Computed values

DFT-r2SCAN run on Mn3B2 (space group P4/mbm) finished: width of the hyperbolic region = 0.00 eV, mean ε2 over 800–2500 nm (interband only, no Drude term) = 51